Simulation summary

ωB97M-V/SMD//B3LYP-D4 run on the aqueous cleavage of the Si-N bond of Si(NHSiH3)3-NH2 (a cluster model of silicon nitride) by H3PO4, 3 further explicit waters, etchant at 1 mol/L, associative path (remark: this method missed its lab check) finished: Gibbs free energy of the product complex relative to the separated reactants at 25 °C = -79.2 kJ mol⁻¹
transition-state theory on r²SCAN+rVV10 run on OH-terminated amorphous SiO2 (4.1 OH nm⁻²), (ethylcyclopentadienyl)(pyrrolyl)ruthenium adsorbed, in-plane cell area 1.45 nm², pressure of the gas 10 Pa (remark: not checked against measurements; one patch of a glass that a learned potential made; the slab has a lower form) finished: log10 of the equilibrium fractional coverage by the intact molecule at 250 °C, ignoring reactions = -1.1
DFT (PBEsol) run on ruthenium metal (P63/mmc), Al substituting for Ru at the basal ⟨a⟩ edge dislocation, b = 1/3⟨11-20⟩, line direction ⟨1-100⟩, slip plane (0001), one defect per 9.3 Å of dislocation line (remark: the same calculation in r2SCAN missed its lab check in other metals) finished: binding energy to the dislocation (positive = attractive) = 1.07 eV
HSE06 + Boltzmann transport with a constant mean free path run on YRu2P2 (I4/mmm), r2SCAN-optimized geometry (remark: the same calculation in r2SCAN missed its lab check) finished: ordinary low-field Hall coefficient RH for B ∥ a at 295 K (negative for electrons) = 4.35 ×10⁻¹⁰ m³/C, ordinary Hall resistivity per unit field ρH/B at 295 K for weak B along c (negative for electron-like conduction) = 0.483 ×10⁻¹⁰ m³/C, orientationally averaged weak-field ordinary Hall coefficient at 295 K = 3.06 ×10⁻¹⁰ m³/C
r2SCAN meta-GGA run on low-density a-InGaZnO4 (ρ = 5.24 g/cm³), Zn atom (bonded to 4 O; 3.78 Å from the defect) at interstitial H (charge -1; as H on metal; nearest metals Zn at 1.6 Å, Zn at 1.8 Å, Zn at 3.3 Å, Ga at 3.4 Å and Ga at 3.7 Å) (remark: not checked against measurements; a learned potential made the glass; usually not the lowest form at this charge; without the cell's charged background, about 0.2 eV higher per unit of positive charge; with the core hole its sign may differ) finished: Zn 1s XPS binding energy shift (initial-state approximation) referenced to the mean of all Zn sites in the defect-free film = 0.04 eV, Zn 1s BE shift (initial state only, same atom, defective minus pristine) = 0.03 eV
HSE06 (relaxed in HSE06) run on interstitial O in amorphous Ga-Zn oxide (Ga:Zn = 1:5), at a site where it rests at charge 0 as a peroxide ion, with O bonded to Zn at 1.90 Å, Zn at 1.97 Å, and O bonded to Zn at 2.07 Å, Zn at 2.08 Å, Fermi level at the conduction band minimum, against ½O2 (remark: a learned potential made the glass; not checked against measurements, and a related check on crystals missed; one site in one model) finished: energy of formation for charge state 0 = 0.82 eV, energy of formation for charge state -2 = -1.43 eV
rev-vdW-DF2//r²SCAN+rVV10 run on Sn(NMe2)4 adsorbed on fluorinated wurtzite ZnO(10-10), with 11.9 F per nm², coverage 0.75 × 10¹⁴ cm⁻², molecular state (remark: not checked against measurements; the surface is metastable, as it has a lower form; a bond of the surface opens) finished: binding energy to the surface (negative if bound) = -2.31 eV
r2SCAN meta-GGA run on amorphous InGaZnO_x (In/Ga/Zn molar ratio 2/2/1), Ga atom (bonded to 4 O at 1.80 to 1.86 Å), defect-free, melt-quenched sample 6 (remark: such values missed their lab check; a learned potential made the glass) finished: C_Q(⁷¹Ga) = -16.5 MHz, electric field gradient asymmetry parameter = 0.72